{"compound": "wurtz-kesterite Li2ZnSnS4", "method": "r²SCAN+rVV10", "highest principal lattice thermal conductivity (LTC) at 300 K from an r2SCAN phonon BTE calculation [W m-1 K-1]": 8.58}
{"compound": "orthorhombic LaRhSe3 (lanthanum rhodium selenide)", "space_group": "Pnma", "method": "r²SCAN+rVV10", "highest principal lattice thermal conductivity (LTC) at 300 K from an r2SCAN phonon BTE calculation [W m-1 K-1]": 7.44}
{"compound": "orthorhombic germanium(II) sulfide", "space_group": "Pnma", "system": "temperature: 300", "method": "r²SCAN+D3", "highest principal lattice thermal conductivity (LTC) at 300 K from an r2SCAN phonon BTE calculation [W m-1 K-1]": 10.40, "mean κ_lat at 300 K with no phonon–isotope scattering (r2SCAN phonon BTE) [W m-1 K-1]": 5.86, "fractional four-phonon contribution to the inverse lifetime of heat-carrying phonons at 300 K from Boltzmann transport theory at the r2SCAN level [%]": 6.8, "phonon mean-free-path at a normalised accumulated thermal conductivity of 0.5 at 300 K (Peierls–Boltzmann equation, r²SCAN) [nm]": 23.9, "r2SCAN phonon thermal conductivity in the a direction at 300 K from Boltzmann transport theory [W m-1 K-1]": 1.97, "b-axis lattice thermal conductivity at 300 K from the Boltzmann transport equation with r2SCAN [W m-1 K-1]": 10.40, "measured": "thermal conductivity 2 W/(m K) (single crystal, 298 K, approximate)"}
{"compound": "Li2PtO2", "space_group": "Immm", "method": "r2SCAN", "highest principal lattice thermal conductivity (LTC) at 300 K from an r2SCAN phonon BTE calculation [W m-1 K-1]": 26.59}
{"compound": "tetragonal K2HgSnTe4 (potassium mercury tin telluride)", "space_group": "I-42m", "method": "r2SCAN", "highest principal lattice thermal conductivity (LTC) at 300 K from an r2SCAN phonon BTE calculation [W m-1 K-1]": 1.03}
{"compound": "Ga2SiS", "space_group": "I-42d", "method": "r2SCAN", "highest principal lattice thermal conductivity (LTC) at 300 K from an r2SCAN phonon BTE calculation [W m-1 K-1]": 13.38}
{"compound": "triclinic Ga3AlO6 (gallium aluminum oxide)", "space_group": "P-1", "method": "r2SCAN", "highest principal lattice thermal conductivity (LTC) at 300 K from an r2SCAN phonon BTE calculation [W m-1 K-1]": 17.46}
{"compound": "ZnO", "space_group": "F-43m", "method": "r2SCAN", "highest principal lattice thermal conductivity (LTC) at 300 K from an r2SCAN phonon BTE calculation [W m-1 K-1]": 52.96}